Computed values

crystal; symmetry; case; method; remark; N↑ − N↓ summed over all F atoms [electrons]; N↑ − N↓ summed over all Hf atoms [electrons]; N↑ − N↓ summed over all Mg atoms [electrons]; N↑ − N↓ summed over all O atoms [electrons]; N↑ − N↓ summed over all Zr atoms [electrons]
HfZrO4; Pc; F on O's site next to Mg on Hf's site, polar orthorhombic phase, Hf and Zr in alternate (001) planes, charge 0, spin 1/2, on the O site with 1 Hf and 2 Zr at a mean 2.11 Å, about C1 symmetry; r²SCAN on HSE06 geometries; this charge is never the stable one; 0.00; -0.01; -0.01; 1.03; -0.02